CdGeN$_{2}$ (space group P3m1) was studied in SevenNet-l3i5 (machine-learned potential), where its shear modulus (Hill average) equals 45.83 GPa, its Young's modulus (Hill average) equals 122.3 GPa, its elastic constant C11 equals 162.3 GPa, its elastic constant C12 equals 91.36 GPa, its elastic constant C13 equals 86.27 GPa and its elastic constant C33 equals 287.1 GPa.
Within GGA-PBE, ScBa2Cu3O7 (space group Pmmm) (remark: doubtful: it includes the strain energy of another functional's geometry) is found to have a formation energy of -1.73 eV per atom.
Within GGA-PBEsol, GaGeInSe4 (space group I-4m2) is found to have a density of states within about 0.2 eV of the Fermi level of 0.286 states/eV per atom.
GaIn$_{3}$S$_{2}$Se$_{2}$ (space group P3m1) (under biaxial strain of -3.6% in the (0001) plane) was studied in PBE+D3(BJ), where its lattice constant a equals 3.739 Å, its lattice constant c equals 16.60 Å, its density equals 5.257 g/cm³, its mean distance to the nearest neighbour equals 2.519 Å, its shortest distance from In to its first shell of neighbours equals 2.504 Å and its longest distance from In to its first shell of neighbours equals 2.772 Å.
Ca$_{4}$Ni$_{6}$O$_{16}$W (space group Fmm2) was studied in PBE+U, where its formation energy equals -1.74 eV per atom.
LaS$_{3}$Sc (space group P3m1) was studied in SevenNet-l3i5 (machine-learned potential) (remark: doubtful: it relaxed to a cell whose proportions differ from the given one's by over 8%), where its elastic constant C11 equals 63.04 GPa, its elastic constant C12 equals 64.69 GPa, its elastic constant C13 equals 37.08 GPa, its elastic constant C33 equals 45.27 GPa and its elastic constant C44 equals 26.65 GPa.
tetragonal BiIO (space group P4/nmm) (biaxially strained by +1.6% in the (001) plane, cell otherwise fixed) was studied in PBE+D3(BJ), where its mean distance to the nearest neighbour equals 2.712 Å, its shortest distance from I to its first shell of neighbours equals 3.398 Å and its longest distance from I to its first shell of neighbours equals 4.246 Å.
Within EAM (force field), AgAl$_{3}$Cu$_{3}$Pt$_{5}$ (space group P2/m) (under biaxial strain of -3% in the (100) plane) (remark: doubtful: it relaxed to a cell whose proportions differ from the given one's by over 8%) is found to have an energy relative to the unstrained cell of 18.37 meV/atom and a mean in-plane stress, positive in tension of -6.856 GPa.
Within PET-MAD-S 1.6 (machine-learned potential), Mg4GaSb (space group R-3m) is found to have a volume of 24.0 Å³ per atom.
Within SevenNet-l3i5 (machine-learned potential), RuCoSi2 (space group P4/mmm) (+3% biaxial strain in the (001) plane, other dimensions held) is found to have an energy relative to the unstrained cell of 31.62 meV/atom and a mean in-plane stress, positive in tension of 13.63 GPa.
Al$_{2}$LaO$_{6}$Y (space group P4/mmm) (at p = 7.5 GPa) was studied in GGA-PBE (remark: doubtful), where its hole mass (harmonic mean over directions) equals 0.855 m_e.
Within HSE, NaNbO$_{3}$ (space group R3c) is found to have a calculated band gap of 4.13 eV. As measured, NaNbO3 (Pbcm) has a band gap of 3.48 eV.
Within PBE+U, Cd$_{4}$O$_{7}$RbV (space group P6$_{3}$mc) is found to have a largest spin moment on one atom of 0.000 μB.
Within PET-OMAD-S (machine-learned potential), Ge$_{2}$PbSi (space group P$\bar{4}$m2) (in the unit cell of SnSiGe$_{2}$) is found to have a shear modulus (Hill average) of 23.25 GPa, a Young's modulus (Hill average) of 62.51 GPa, an elastic constant C11 of 103.5 GPa, an elastic constant C12 of 47.11 GPa, an elastic constant C13 of 52.19 GPa and an elastic constant C33 of 91.87 GPa.
Within MACE-MPA-0 (machine-learned potential), a 2D sheet of CdCl$_{6}$Ge (in the unit cell of CdSiCl$_{6}$) (remark: without LO-TO splitting) is found to have a highest zone-center phonon frequency of 304 cm⁻¹.
Ge$_{5}$Si (space group Imm2) was studied in GGA-PBEsol (remark: without LO-TO splitting), where its highest zone-center phonon frequency equals 388 cm⁻¹.
HfSSe (space group P3m1) was studied in PET-MAD-S 1.6+D3(BJ) (machine-learned potential), where its volume equals 23.6 Å³ per atom.
CoCr$_{2}$O$_{4}$ (space group Fd$\bar{3}$m) was studied in GGA-PBEsol (remark: doubtful: a missing or small moment may come from starting with too little spin, or none), where its lattice constant a equals 8.005 Å, its density equals 5.877 g/cm³ and its mean distance to the nearest neighbour equals 1.861 Å. In experiments on it, a = 8.332 Å (spinel, X-ray diffraction) and the density is 5.14 g/cm³ (298 K).
Ta2NbCrN4 (space group P3m1) was studied in GGA-PBEsol (remark: doubtful), where its density of states within about 0.2 eV of the Fermi level equals 0.546 states/eV per atom.
Within DFT-LDA, nickeline (AsNi) (space group P6$_{3}$/mmc) (+2.25% uniaxial deformation along [11$\bar{2}$0], cell otherwise fixed) is found to have a density of states within about 0.2 eV of the Fermi level of 0.604 states/eV per atom, an energy relative to the unstrained cell of 4.657 meV/atom and a uniaxial stress, positive in tension of 4.737 GPa.
zinc-blende CdTe (uniaxial [111] strain of +0.5%) was studied in bond-order (force field), where its energy relative to the unstrained cell equals 0.134 meV/atom and its uniaxial stress, positive in tension equals 0.252 GPa.
Within r²SCAN, HfSi$_{4}$VW$_{2}$ (space group Pm) is found to have a volume of 14.6 Å³ per atom.
B2 CoTi (space group Pm$\bar{3}$m) was studied in GGA-PBE, where its net magnetic moment equals 0.45 μB per atom.
Within PET-OMat-S (machine-learned potential), O$_{2}$PbSeSn (space group P4/mmm) is found to have an elastic constant C44 of 23.94 GPa.
CrMoS$_{4}$ (space group P$\bar{6}$m2) (under biaxial strain of +1.2% in the (0001) plane) was studied in DFT-LDA (remark: without LO-TO splitting), where its highest zone-center phonon frequency equals 499 cm⁻¹.
Within HSEsol, Rb2TiF6 (space group P-3m1) is found to have a calculated band gap of 6.93 eV.
CaCdZn4O6 (space group Cm) was studied in GGA-PBE, where its mean distance from the Ca site to its 4 nearest neighbours equals 2.196 Å.
Within PET-OMAD-S (machine-learned potential), Sc2GaAl (space group Cmmm) (+2.4% biaxial strain in the (100) plane) is found to have a volume of 19.0 Å³ per atom.
CuPRh (space group P$\bar{6}$2m) was studied in SevenNet-l3i5 (machine-learned potential), where its lowest optical phonon at the zone centre (negative if imaginary) equals -109.8 cm⁻¹.
Within r²SCAN, AgAl$_{5}$Cu$_{4}$ (space group C2/m) (uniaxial [010] strain of +3.6%) is found to have a volume of 14.7 Å³ per atom.
Within PET-OMat-S (machine-learned potential), Zn3InAlO6 (space group R3m) (-1.2% uniaxial strain along [1-100]) is found to have a volume of 11.9 Å³ per atom.
Within HSE06@PBE, Si5GeN8 (space group Cc) (+2% biaxial strain in the (001) plane, other dimensions held) is found to have a calculated band gap of 5.34 eV.